Simulation summary

BaTiS3 in Amm2 | GGA-PBEsol | lattice parameter a: 4.753 angstrom | b: 6.759 angstrom | unit-cell parameter c: 6.789 angstrom | volumetric mass density: 4.284 g cm⁻³ | mean nearest-neighbor separation: 2.511 angstrom | min. NN distance for Ti: 2.280 angstrom